Calculated properties

## rhombohedral bismuth selenide (R-3m), bismuth-site molybdenum
r²SCAN+rVV10 with HSE06 band edges results
remark: a charge may not be stable; such peaks were too low in GaN; this method missed its lab check on levels
luminescence band maximum for radiative capture of an electron by the defect with charge +1: 0.40 eV